{"compound": "substrate-free HfO2 film 6 cation layers thick, cut parallel to the (110) plane of the tetragonal P42/nmc crystal", "system": "indexing cell 3.6 Å × 3.6 Å × 5.2 Å, H2O uptake of 1 per 26 Å² per side", "method": "one-shot HSE06 on r²SCAN+rVV10 orbitals and geometries", "remark": "the same calculation in r2SCAN+rVV10 missed its lab check; it may have no barrier to the lower form; the bare film was held to its symmetry; only metastable", "average adsorption energy E_ads per H2O molecule, referenced to the clean slab (negative if favourable) [eV]": -1.784}
{"compound": "cubic NiAl (nickel monoaluminide)", "space_group": "Pm-3m", "system": "one S atom captured by the Al monovacancy, S with 8 Ni and 6 Al neighbors, incl. vacancy formation, μ_S from H2S with H2 released, μ_Al from pure Al", "method": "DFT (r2SCAN)", "remark": "not checked against measurements", "solution energy without ZPE correction [eV]": 2.97, "E_sol (with ZPE) [eV]": 2.85}
{"compound": "gas-phase dissociative ionization e⁻ + GaMe2(dmae) → GaMe(dmae)⁺ + CH3 + 2 e⁻", "system": "dmae: 2-dimethylaminoethoxo", "method": "ωB97M-V//ωB97X-D3(BJ)", "remark": "not checked against measurements", "0 K thermochemical limit for the reaction [eV]": 8.42}
{"compound": "thermal ALD of Al3Sc on Al/Sc-terminated Al3Sc(111) from ScCl3, then AlCl3, then H2", "system": "doses: 10 Pa for 2 s then 100 Pa for 10 s then 100 Pa for 10 s, with 5 s purges", "method": "a mean-field microkinetic model on r²SCAN+rVV10//rev-vdW-DF2 (worse than guessing on published processes)", "remark": "this model missed its lab check; saturation is unsure, as dense layers rebuild the surface; no growth of Al3Sc, with solid ScCl3 favoured; that may be false, as this functional puts deposition too far uphill; not yet steady", "net Al deposition per ALD cycle at 300 °C [atoms/nm²]": -0.0081, "net Sc deposition per ALD cycle at 300 °C [atoms/nm²]": 0.00}
{"compound": "otherwise H-covered Ge(001)-2×1", "system": "reaction BH3(g) → BH2* + H* (dissociative adsorption; BH2 goes to the Sn atom and H to the Ge atom) at the two atoms of one dimer (bare Ge and bare Sn), 2.56 nm² cell", "method": "rev-vdW-DF2//r²SCAN+rVV10", "remark": "r2SCAN+rVV10 missed its lab check on barriers", "E_a from the adsorbed state [eV]": 0.30, "E_TS − E(separated reactants) [eV]": -0.76, "reverse activation energy [eV]": 0.36}
{"compound": "single Al atom on free-standing monolayer 1H-MoS2 with one S of the top layer substituted by O", "method": "r²SCAN+rVV10", "remark": "not checked against measurements", "through-layer migration barrier for an atom landing on the upper face, relative to its landing site [eV]": 4.03, "permeation barrier through the sheet from the lower side, relative to the adsorption site where the atom lands [eV]": 3.29}
{"compound": "a-InGaZnO4 obtained at a quenching rate of 3 K ps⁻¹", "system": "O atom (bonded to 1 In, 1 Ga and 2 Zn; to 1 In, 1 Ga and 1 Zn without the defect; 3.58 Å from the defect) at an O vacancy holding one H (charge -1; as H on metal; the missing O was bonded to 2 In, 1 Ga and 1 Zn; nearest metals Zn at 1.7 Å, Ga at 1.7 Å, In at 2.0 Å, In at 2.3 Å and Zn at 3.2 Å)", "method": "LAK on r²SCAN geometries", "remark": "such values missed their lab check; a learned potential made the glass; it may ionize in a larger cell; metals trap two of the electrons, and in HSE06 such forms are almost never as stable as charge +1", "electric quadrupole coupling constant C_Q of the O-17 nucleus [MHz]": -1.96}
{"compound": "hydroxylated α-cristobalite SiO2(101) with 4.9 single silanols per nm²", "system": "etch step (*CH2)(*O)2SiF + H2O(g) → (*O)2SiF(OH) + *CH3 (H2O breaking the Si-C back bond; CH2 in place of one of the site's O neighbours), simulation cell with a 1.63 nm² cross-section parallel to the surface", "method": "ωB97M-V//r²SCAN+rVV10 with a CCSD(T) cluster correction", "remark": "r2SCAN+rVV10 missed its lab check on barriers", "E_a from the adsorbed state [eV]": 2.68, "E_TS − E_separated reactants [eV]": 2.16, "reverse activation energy [eV]": 2.24}
{"compound": "a-In2O3", "system": "O atom (bonded to 4 In; 2.87 Å from the defect) at interstitial H (charge -1; as H on metal; nearest metals In at 1.8 Å, In at 2.0 Å, In at 3.1 Å, In at 3.4 Å and In at 3.4 Å)", "method": "DFT (r2SCAN)", "remark": "such values missed their lab check; a learned potential made the glass; usually not the lowest form at this charge; includes a lasting rearrangement of the glass", "electric quadrupole coupling constant C_Q of the O-17 nucleus [MHz]": 2.90, "quadrupolar asymmetry parameter η_Q": 0.41}
{"compound": "isolated neutral Al–Co atom pair", "system": "lowest state found, head-on (180° c.m. scattering), c.m. energies", "method": "scalar-relativistic LDA", "remark": "not checked against measurements", "minimum internuclear distance at a collision energy of 1 eV [Å]": 1.555, "minimum internuclear distance at a collision energy of 3 eV [Å]": 1.475, "minimum internuclear distance at a collision energy of 10 eV [Å]": 1.299, "minimum internuclear distance at a collision energy of 30 eV [Å]": 1.094, "minimum internuclear distance at a collision energy of 100 eV [Å]": 0.869, "minimum internuclear distance at a collision energy of 300 eV [Å]": 0.656}
{"compound": "In substituting for Sn in free-standing monolayer 1T-SnSe2", "method": "rev-vdW-DF2", "remark": "its spin or shape changed in this method; such values missed their lab check", "E(2+/+) - E_VBM [eV]": -0.52, "E_CBM - E(2+/+) [eV]": 1.23, "vacuum-referenced (+2/+1) charge transition level [eV]": -6.69}
{"compound": "a-Ta2O5 with a surface OH coverage of 4.7 per nm²", "system": "MoCl5 adsorbed on a full inhibitor layer of bis(dimethylamino)dimethylsilane (bound by SiMe2(NMe2)2 + H* → SiC4H12N* + C2H7N; 3.1 per nm²), less one molecule per cell,, A = 1.27 nm², P = 10 Pa", "method": "transition-state theory on HSE06-D3(BJ)//r²SCAN+rVV10", "remark": "not checked against measurements; one patch of a glass that a learned potential made; the adsorbed precursor is ionized, so this holds only at about one per cell; the slab has a lower form; with estimated vibrations", "log10 of the equilibrium fractional coverage of the molecular (non-dissociated) precursor state at 400 °C, ignoring its reactions": -6.4}
{"compound": "EtCOOH adsorbed on bare α-MoO3(010)", "system": "non-dissociative adsorption, θ = 0.77 nm⁻²", "method": "r²SCAN+rVV10", "net Bader charge of the adsorbate [e]": 0.03, "change in vacuum level on adsorption [eV]": -0.45}
{"compound": "gaseous tBuCl", "system": "name: tert-butyl chloride", "method": "ωB97X-D3(BJ)", "Hirshfeld group charge of each CH3 [e]": 0.02, "partial charge (Hirshfeld) of the C not bound to any H [e]": 0.03, "Cl Hirshfeld charge [e]": -0.10}
{"compound": "electron-impact production of Cl⁺ from gaseous AgCl with neutral Ag and 2 free electrons in the final state", "method": "PBE0-D3(BJ)//ωB97X-D3(BJ)", "remark": "not checked against measurements", "0 K thermochemical limit for the reaction [eV]": 16.08}
{"compound": "gaseous Ru(dmpd)", "system": "name: (2,4-dimethylpentadienyl)ruthenium", "method": "B2GP-PLYP-D3(BJ)//ωB97X-D3(BJ)", "E_el(quartet) − E_el(doublet) [eV]": 0.46}
{"compound": "elemental silicon-I", "system": "Nb_Si center, lowest-energy configuration for each charge state", "method": "DD-r²SCAN", "lowest eigenvalue of the elastic dipole tensor in charge state 0 (positive for lattice expansion) [eV]": 5.3, "intermediate principal elastic dipole component, charge 0 (sign convention: positive = expansive) [eV]": 5.3, "highest principal component of the elastic dipole tensor, P_max (charge state 0, positive for expansion of the host) [eV]": 8.4}
{"compound": "amorphous In-Ga oxide (In:Ga = 1:5)", "system": "Ga atom (bonded to 5 O at 1.88 to 2.06 Å), defect-free, quenched sample 1", "method": "LAK on r²SCAN geometries", "remark": "such values missed their lab check; a learned potential made the glass", "C_Q (e²qQ/h) of ⁷¹Ga [MHz]": -15.7}
{"compound": "hexagonal GaN (gallium(III) nitride)", "space_group": "P63mc", "system": "Zn substituting for Ga at an IDB*-type inversion domain boundary on (10-10), charge state -1", "method": "PBEsol on r²SCAN geometries", "remark": "not checked against measurements", "E_seg at the site nearest the fault plane, negative for binding [eV]": -0.055}
{"compound": "CH3NHC(ads) → CH2NHC(ads) + H(ads) on the Ni(111) surface", "method": "harmonic transition-state theory on r²SCAN+rVV10//rev-vdW-DF2", "remark": "the same calculation in rev-vdW-DF2 missed its lab check on barriers", "log10 of the forward rate constant in s⁻¹ at 200 °C": -0.5, "log10 of the forward rate constant in s⁻¹ at 300 °C": 1.6, "log10 of the forward rate constant in s⁻¹ at 400 °C": 3.1, "log10 of the reverse reaction rate per site in s⁻¹ at unit coverages and 300 °C": 7.1}
{"compound": "(10-10)-plane 180° domain wall of wz-Al0.167Sc0.417Ga0.417N", "system": "IDB* zigzag wall, one random alloy configuration, 216-site supercell", "method": "r²SCAN on r²SCAN+rVV10 geometries", "remark": "not checked against measurements", "domain wall energy [mJ/m²]": 178, "mean areal energy barrier for flat-wall motion over one step [mJ/m²]": 277}
{"compound": "elementary step cyclo[C(CH3)(SiI3)CHCHCHCH]* → C5H4Me* + SiI3* on the silicon-terminated PtSi(011) surface (cell with b < a < c)", "method": "rev-vdW-DF2", "C-Si bond length in the transition state (breaking bond) [Å]": 2.68, "rigid-slab imaginary frequency at the first-order saddle point, given as a positive number [cm^-1]": 99, "net atomic Bader charges summed over the adsorbate in the transition state [e]": -1.10, "zero-point energy contribution to the forward activation barrier [eV]": -0.06}
{"compound": "elementary step AlH2(N(CH3)3)* → AlH(N(CH3)3)* + H* over the Al-terminated Al3Ti(110) slab", "method": "RPBE//rev-vdW-DF2", "E_a from the adsorbed reactant [eV]": 0.51}
{"compound": "a 5-atom Ru cluster on bare TaC(100)", "system": "lowest form found, unreacted with the surface", "method": "r²SCAN+rVV10", "remark": "this method missed its lab check", "cluster binding energy per atom vs. separated adatoms on the surface (positive = bound) [eV]": 0.83, "energy required to detach a single atom from the cluster onto the bare surface as an isolated adatom [eV]": 1.21, "ΔE per atom relative to bulk metal [eV]": 1.23, "binding energy per atom relative to free atoms (positive = bound) [eV]": 5.44, "ΔE of fission into supported clusters of size 3 and 2 [eV]": 1.11}